Computed values

At the r2SCAN level, interstitial silicon in c-silicon (charge +2, Td symmetry, atom: the defect's Si, with 10 Si as neighbours) shows a largest eigenvalue of the on-site force-constant matrix (all other atoms held fixed) of 6.02 eV/Å², an on-site force constant along the intermediate principal axis (all other atoms fixed) of 6.00 eV/Å² and an on-site force constant along the softest direction (all other atoms fixed) of 5.98 eV/Å². At the r2SCAN level, the complex formed by the hydrogen interstitial and silicon-site arsenic in alpha-quartz silica (charge 0, C1 symmetry, atom: the defect's H, with 1 O as neighbours) shows a largest eigenvalue of the on-site force-constant matrix (all other atoms held fixed) of 44.7 eV/Å², an on-site force constant along the intermediate principal axis (all other atoms fixed) of 2.93 eV/Å², an on-site force constant along the softest direction (all other atoms fixed) of 1.53 eV/Å² and a ΔZPE (H − D, harmonic approximation) of 88 meV.